one Re adatom on a free-standing one-layer h-BN sheet with a single B vacancy whose 3 rim atoms are O in place of the host atoms | RPBE on r²SCAN+rVV10 geometries (remark: the same calculation in r2SCAN+rVV10 missed its lab check; the top is a crossing of two electronic states) | energy difference between the penetration transition state and an adatom on the pristine sheet, positive if the transition state is higher: 1.97 eV